Calculated properties

At the BEEF-vdW level, HfZr2Au (P4/mmm) (remark: without LO-TO splitting) shows a maximum zone-center phonon frequency (no LO-TO splitting) of 172 cm^-1.
According to PET-OMAD-S (machine-learned potential), Pb2Zn2Se3Te (Cm) (remark: without LO-TO splitting) has a maximum zone-center phonon frequency (no LO-TO splitting) of 210 cm^-1.
At the PBEsol level, cubic double perovskite strontium aluminum tantalate (remark: without LO-TO splitting) shows a maximum zone-center phonon frequency (no LO-TO splitting) of 859 cm^-1.
At the rVV10 level, InGeCrF6 (P3) (-1.5% uniaxial deformation along [11-20]) (remark: without LO-TO splitting) shows a maximum zone-center phonon frequency (no LO-TO splitting) of 534 cm^-1.
At the PET-OMat-S (machine-learned potential) level, YPt5Te (P4/mmm) (remark: without LO-TO splitting) shows a maximum zone-center phonon frequency (no LO-TO splitting) of 202 cm^-1.
According to LDA, Ag2HgPbSTe3 (Cm) (remark: without LO-TO splitting) has a maximum zone-center phonon frequency (no LO-TO splitting) of 266 cm^-1.
According to vdW-DF-cx, CCl4 (I-42m) (remark: without LO-TO splitting) has a maximum zone-center phonon frequency (no LO-TO splitting) of 691 cm^-1.
At the AM05 level, SrCaO2 (R-3m) (remark: without LO-TO splitting) shows a maximum zone-center phonon frequency (no LO-TO splitting) of 447 cm^-1.
According to PBEsol, Pb3Sn3S2Se4 (P-3m1) (+1.5% uniaxial deformation along [1-100]) (remark: without LO-TO splitting) has a maximum zone-center phonon frequency (no LO-TO splitting) of 223 cm^-1.
According to r2SCAN, YInSc2Te2 (P4mm) ((001) biaxial strain, ε = +1.6%) (remark: without LO-TO splitting) has a maximum zone-center phonon frequency (no LO-TO splitting) of 251 cm^-1.
At the PBEsol level, WNbCSi (Pmm2) (remark: without LO-TO splitting) shows a maximum zone-center phonon frequency (no LO-TO splitting) of 658 cm^-1.
At the HSE06 level, Ir2PdLi3 (Cmmm) (at the lattice parameters of Ir2PdZn3) (remark: without LO-TO splitting) shows a maximum zone-center phonon frequency (no LO-TO splitting) of 483 cm^-1.
At the PBEsol level, Sr6STeSe4 (C2/m) (remark: without LO-TO splitting) shows a maximum zone-center phonon frequency (no LO-TO splitting) of 209 cm^-1.
According to SevenNet-0 (machine-learned potential), CaAl2O4 (monocalcium aluminate) (P21/m) ((001) biaxial strain, ε = +0.8%) (remark: without LO-TO splitting) has a maximum zone-center phonon frequency (no LO-TO splitting) of 674 cm^-1.
According to N12, Cd3HgS2Te2 (P3m1) (uniaxially strained by +2% along [0001], zero transverse strain) (remark: without LO-TO splitting) has a maximum zone-center phonon frequency (no LO-TO splitting) of 265 cm^-1.
At the EAM (force field) level, Zr4NiPd (I422) (remark: without LO-TO splitting) shows a maximum zone-center phonon frequency (no LO-TO splitting) of 253 cm^-1.